DFT results

PBEsol on HSE06 geometries run on 4H-silicon carbide in P6₃mc, Pd on the Si site (Pd_Si), 4H polytype, charge 0, spin 1, on the hexagonal site of Si, about Cs symmetry, nucleus: C with 4 Si at 1.88 to 1.89 Å, 4.75 Å from the atom with the most spin, mean of 6 alike (remark: the ground state is unsure) finished: isotropic HFCC for ¹³C = 5.50 MHz, axial component b of the carbon-13 hyperfine tensor (A∥ = a + 2b) = 1.08 MHz, Voronoi atomic spin population ρ = 0.020 electrons
PBEsol on HSE06 geometries run on diamond (carbon), Al-vacancy complex (Al_C–V_C), charge -1, spin 1, about D3d symmetry, nucleus: C with 4 C at 1.54 to 1.55 Å, 2.46 Å from the atom with the most spin, mean of 6 alike finished: isotropic HFCC for ¹³C = 4.56 MHz, axial component b of the carbon-13 hyperfine tensor (A∥ = a + 2b) = 1.05 MHz, Voronoi atomic spin population ρ = 0.014 electrons